Computed values

Within r2SCAN, a (100)-oriented tetragonal LaZnSi surface (space group I-4m2, #119) (film 6.3 angstroms in thickness) is found to have a work function of 3.34 eV.

Within r2SCAN, a (100)-oriented tetragonal CeRuSi3 surface (space group I4mm, #107) (film 10.4 angstroms in thickness) is found to have a work function of 4.09 eV.